When polar orthorhombic (Pca21) HfO2 with La on 3.12% of the cation sites and P on 3.12% of the cation sites (stress-free, one quasi-random Hf30LaPO64 cell, single domain, axis 1 the long one and 3 along the polarization as counted from fluorite) is calculated with r2SCAN (remark: not checked against measurements), the elastic constant C44 is 89 GPa, the elastic constant C55 is 75 GPa and the elastic constant C66 is 115 GPa.
We ran r2SCAN on polar Pca2₁ HfO2 with cation-site fractions of 6.25% Y and 3.12% W (stress-free, one Hf29Y2WO64 SQS, monodomain, 1 = long axis, 3 = polarization direction with fluorite as the nonpolar reference) (remark: not checked against measurements) and found that its elastic constant C44 is 93 GPa, its elastic constant C55 is 87 GPa and its elastic constant C66 is 128 GPa.
When S-substituted polar orthorhombic ZrO2 (Pca2_1) with S on 1.56% of the anion sites (unstressed Zr32O63S supercell, single-domain, long axis labelled 1, positive 3 along the polarization relative to the fluorite parent phase) is calculated with HSE06 (remark: not checked against measurements), the elastic constant C44 is 86 GPa, the elastic constant C55 is 82 GPa and the elastic constant C66 is 119 GPa.
We ran r2SCAN on polar Pca2₁ Hf0.5Zr0.5O2 with cation-site fractions of 3.12% Zn and 3.12% W (stress-free, one Hf15Zr15ZnWO64 SQS, monodomain, 1 = long axis, 3 = polarization direction with fluorite as the nonpolar reference) (remark: not checked against measurements) and found that its elastic constant C44 is 86 GPa, its elastic constant C55 is 80 GPa and its elastic constant C66 is 115 GPa.
When Pca2_1 Hf0.5Zr0.5O2:(Ga,Sc) with 3.12% Ga and 3.12% Sc on the cation sublattice and 1.56% charge-compensating V_O on the O sublattice (stress-free, one Hf15Zr15GaScO63 SQS, monodomain, 1 = long axis, 3 = polarization direction with fluorite as the nonpolar reference) is calculated with HSE06 (remark: not checked against measurements), the elastic constant C44 is 82 GPa, the elastic constant C55 is 73 GPa and the elastic constant C66 is 113 GPa.